First-principles data

## Ba10 O25 P6 (P-6)
r²SCAN results
volume: 17.1 Å³/atom

## Be3 Mg1 Se4 (Amm2)
r2SCAN+rVV10 results
energy of formation: -0.98 eV/atom

## N8 Sc9 Sn2 (R-3m), nonmagnetic calculation
r2SCAN+rVV10 results
energy of formation: -1.92 eV/atom

## Li1 Ni5 Sn3 (011) surface (Cmcm), nonmagnetic calculation
r²SCAN results
surface energy: 1.03 J/m2

## CsZnScS3 (Cmcm)
r2SCAN+rVV10 results
shear modulus: 26 GPa
Young's modulus: 63 GPa

## Cr1 Hg1 O4 (C2/c)
r2SCAN+U results
density: 5.60 g/cm³
energy above competing phases: -12 meV/atom
lab value: Cr1 Hg1 O4 (P21/c): density = 6.14 g/cm³

## ScGa4N5 (Cmc21)
r²SCAN results
net moment: 0.00 μB/atom

## Ag1 Hf13 O42 Zn14 (P1)
HSE06 results
remark: the magnetic order is undecided
net moment: 0.01 μB/atom